Simulation summary

crystal  space group  system  functional  remark  result
Bi<sub>17</sub>ScIn<sub>6</sub>O<sub>36</sub> (110) surface  P1, triclinic  -  DFT-r2SCAN  -  γ<sub>surf</sub> 0.4 J m⁻²
La2AlS  Cmcm  -  DFT-r2SCAN  -  formation energy per atom -1.4 eV per atom
LaCoGe<sub>3</sub>  I4mm, tetragonal  -  r2SCAN+rVV10  -  formation energy per atom -0.6 eV per atom
Co3Ga2  R-3m  -  DFT-r2SCAN  -  mean atomic volume 13 Å³/atom
Zr<sub>4</sub>Rh<sub>2</sub>N (111) surface  Fd-3m, cubic  -  DFT-r2SCAN  on the Zr3N side of (111), O nearest to Zr, H to N  r²SCAN barrier height ΔE‡ for dissociating adsorbed H<sub>2</sub>O 0.03 eV; H<sub>2</sub>O dissociation TS energy (r2SCAN) -0.926 eV
Mg<sub>2</sub>OSe  I-42d, tetragonal  -  DFT-r2SCAN  -  total magnetic moment per atom 0.0 μ_B/atom
Bi<sub>4</sub>SiSe<sub>7</sub>  P-3m1, trigonal  -  r2SCAN+rVV10  -  formation energy per atom -0.3 eV per atom
Rb<sub>5</sub>V<sub>3</sub>O<sub>10</sub>  P4<sub>1</sub>2<sub>1</sub>2, tetragonal  -  r2SCAN+U  -  D<sub>calc</sub> 3.56 g/cm3; decomposition energy (negative if stable) -7 meV per atom
In4AsTe3  I4/mmm  -  r2SCAN+rVV10  -  D<sub>calc</sub> 6.85 g/cm3; decomposition energy (negative if stable) 92 meV per atom; cohesive energy of the solid 2.97 eV per atom; N(E<sub>F</sub>) 0.32 per eV per atom
Li<sub>3</sub>Cu<sub>8</sub> (12-1) surface  P-1, triclinic  -  DFT-r2SCAN  -  E<sub>vac</sub> − E<sub>F</sub> 3.9 eV
chalcopyrite MgSnAs<sub>2</sub> (110) surface  I-42d, tetragonal  against: GaAs  band alignment in G0W0 (on r2SCAN's bands)  about 0.3 eV less on a face of like energy  IP (G0W0) 5.97 eV; E<sub>vac</sub> − E<sub>CBM</sub> (G_0W_0) 4.48 eV; G0W0 hole injection barrier from GaAs 0.24 eV
YSbSe<sub>3</sub>  P2<sub>1</sub>/m, monoclinic  -  DFT-r2SCAN  -  D<sub>calc</sub> 5.04 g/cm3; decomposition energy (negative if stable) 29 meV per atom; cohesive energy of the solid 4.06 eV per atom